Simulation summary

Within RPBE, a (103) slab of BaPd2Zn2 in I4/mmm, No. 139 is found to have a RPBE molecular adsorption energy of O2 of -2.31 eV. Within RPBE, a (10-12) slab of ZrAgZn in P63/mmc, No. 194 is found to have a RPBE molecular adsorption energy of O2 of -3.08 eV.